Crystal, Method, Remark, Reaction energy without zero-point or thermal corrections [eV], Gibbs free energy change at 200 °C for gaseous reactants and products each at 1 bar [eV], Gibbs free energy change at 300 °C for gaseous reactants and products each at 1 bar [eV], Gibbs free energy change at 400 °C for gaseous reactants and products each at 1 bar [eV]
reaction 4/3 AlH3(N(CH3)3)(g) + 2 MoOCl3(g) → Mo(s) + MoO2Cl2(g) + 4/3 AlCl3(g) + 4/3 N(CH3)3(g) + 2 H2(g), rev-vdW-DF2, "this method missed its lab check, putting depositions too far uphill", -3.64, -4.77, -4.99, -5.20